{"formula": "monoclinic ordered Sc₀.₂₅Ga₀.₂₅Al₀.₅N", "sg": "Cm", "case": "-3% strain applied along the [001] axis", "xc": "SevenNet-l3i5+D3(BJ) (machine-learned potential)", "atomic volume [Å^3/atom]": 12}
{"formula": "monoclinic Rb₂Zn₂OSeS", "sg": "Cm", "xc": "GAM", "electron effective mass m* [mₑ]": 0.25}
{"formula": "monoclinic W₂OF₈", "sg": "C2/m", "case": "(001) plane strained biaxially by +3.6%", "xc": "rVV10", "atomic volume [Å^3/atom]": 17}
{"formula": "monoclinic Sr₂Hf₃S₈", "sg": "C2/m", "case": "at 2 GPa", "xc": "HSE06 hybrid DFT", "computed direct gap E_g,dir [eV]": 2.667}
{"formula": "tetragonal CaPtAu₂", "sg": "P4/mmm", "xc": "WC", "DOS within ~0.2 eV of E_F [states/eV per atom]": 0.168, "mean magnitude of the group velocity on the Fermi surface [10⁵ m/s]": 8.265}
{"formula": "Nb2CrCu", "sg": "Fm-3m", "xc": "PBEsol+SOC", "DOS within ~0.2 eV of E_F [states/eV per atom]": 0.875}
{"formula": "tetragonal K₂MgHfTe₄", "sg": "I4̄2m", "xc": "r2SCAN meta-GGA", "lowest optical phonon frequency at Γ (imaginary shown as negative) [cm-1]": 52.45}
{"formula": "triclinic Y₅ScWO₁₂", "sg": "P1", "xc": "HSE06 hybrid DFT", "formation energy [eV/atom]": -3.5}
{"formula": "trigonal Zr₃GeSn₂", "sg": "P3m1", "xc": "DFT (PBEsol)", "formation energy [eV/atom]": -0.1}
{"formula": "orthorhombic Mg₄NiRh", "sg": "Cmmm", "case": "(010) plane strained biaxially by -3%", "xc": "r2SCAN meta-GGA", "lattice parameter along the a axis [Å]": 4.226, "lattice parameter b [Å]": 10.29, "lattice constant c [Å]": 4.437, "theoretical density [g/cm^3]": 4.453, "mean NN distance [Å]": 2.580, "minimum first-shell coordination distance d_min of Rh [Å]": 2.587}
{"formula": "K3BO3", "sg": "P63/m", "xc": "DFT (PBEsol)", "static relative permittivity": 4}
{"formula": "hexagonal Sc₃CuAl₃Si₂", "sg": "P6̄2m", "xc": "vdW-DF2", "atomic volume [Å^3/atom]": 18}
{"formula": "rhombohedral ordered In₀.₆Al₀.₄Sb₀.₄As₀.₆", "sg": "R3m", "case": "uniaxial ε_[11̄00] = +2%, ε_⊥ = 0", "xc": "r2SCAN meta-GGA", "elastic strain energy [meV/atom]": 3.428, "uniaxial stress (tension positive) [GPa]": 1.875}
{"formula": "MgCdSi2P4", "sg": "I-4", "xc": "PET-OMAD-S (machine-learned potential)", "formation energy [eV/atom]": -0.3}
{"formula": "Ca2Rh3Pd", "sg": "R-3m", "xc": "MGGAC", "DOS within ~0.2 eV of E_F [states/eV per atom]": 0.759}
{"formula": "half-Heusler ZrRhBi", "case": "(001) plane strained biaxially by -1%", "xc": "HSE06 hybrid DFT", "computed energy band gap [eV]": 1.3}
{"formula": "Hg3Cu", "sg": "Pm-3m", "xc": "WC", "computed energy band gap [eV]": 0.0}
{"formula": "cubic HfRuIrAl", "sg": "F4̄3m", "xc": "DFT (PBEsol)", "formation energy [eV/atom]": -1.0}
{"formula": "tetragonal WGe₂", "sg": "I4/mmm", "case": "-1% strain applied along the [110] axis", "xc": "PET-MAD-S 1.6 (machine-learned potential)", "remark": "without LO-TO splitting", "highest-frequency Γ mode without LO–TO splitting [cm-1]": 265}
{"formula": "hexagonal Mg₄PtCuGe₂", "sg": "P6̄m2", "xc": "PET-OMat-S (machine-learned potential)", "formation energy [eV/atom]": -0.3}
{"formula": "cubic Nb₃W", "sg": "Pm3̄n", "xc": "r2SCAN meta-GGA", "lattice parameter along the a axis [Å]": 5.218, "theoretical density [g/cm^3]": 10.81, "mean NN distance [Å]": 2.686, "minimum first-shell coordination distance d_min of Nb [Å]": 2.609, "distance from niobium to the furthest atom in its first coordination sphere [Å]": 3.196}
{"formula": "β-SnTe", "xc": "MS-PBEl", "computed energy band gap [eV]": 0.0, "experimental value": "band gap 0.3 eV (rock-salt, 0 K, direct)"}
{"formula": "monoclinic FrBrCl", "sg": "C2/m", "case": "at 1 GPa", "xc": "DFT (PBEsol)", "remark": "without LO-TO splitting", "highest-frequency Γ mode without LO–TO splitting [cm-1]": 248}
{"formula": "trigonal ordered InP₀.₇₅Sb₀.₂₅", "sg": "P3m1", "xc": "DFT (PBEsol)", "G_VRH [GPa]": 25.77, "Hill Young's modulus E_H [GPa]": 67.34, "single-crystal elastic constant C11 [GPa]": 93.84, "single-crystal elastic constant C12 [GPa]": 44.70, "single-crystal elastic constant C13 [GPa]": 32.76, "single-crystal elastic constant C33 [GPa]": 114.4}
{"formula": "rhombohedral LaPtZn₂", "sg": "R3m", "xc": "DFT (PBEsol)", "single-crystal elastic constant C13 [GPa]": 52.26, "single-crystal elastic constant C33 [GPa]": 114.0, "single-crystal elastic constant C44 [GPa]": 21.73, "direction-averaged Drude plasma frequency [eV]": 4.659, "in-plane Drude plasma frequency [eV]": 5.259, "ħω_p,c [eV]": 3.130}
{"formula": "orthorhombic BaSnF₄", "sg": "Amm2", "xc": "PBEsol+D3", "hole eff. mass (directional harmonic avg.) [mₑ]": 1.971, "G_VRH [GPa]": 19.42, "Hill Young's modulus E_H [GPa]": 51.50, "Hill-averaged Poisson ratio": 0.326, "aggregate compressional wave velocity V_P [km/s]": 3.836}
{"formula": "tetragonal ScHfN₂", "sg": "P4/mmm", "xc": "GAM", "atomic volume [Å^3/atom]": 12}
{"formula": "CaPdGa2Pb", "sg": "I4mm", "xc": "DFT (PBEsol)", "atomic volume [Å^3/atom]": 22}
{"formula": "tetragonal CaInSe₂", "sg": "P4/mmm", "xc": "DFT-LDA", "elastic-constant Debye temperature T_D [K]": 244.7}
{"formula": "orthorhombic Ba₂CaF₆", "sg": "Immm", "xc": "WC", "computed direct gap E_g,dir [eV]": 6.747}
{"formula": "orthorhombic YGeNO₂", "sg": "Imma", "xc": "MACE-MPA-0 (machine-learned potential)", "lowest optical phonon frequency at Γ (imaginary shown as negative) [cm-1]": -62.58}
{"formula": "monoclinic Zn₆S₅Te", "sg": "Cm", "xc": "PET-OMat-S (machine-learned potential)", "lowest optical phonon frequency at Γ (imaginary shown as negative) [cm-1]": 43.92}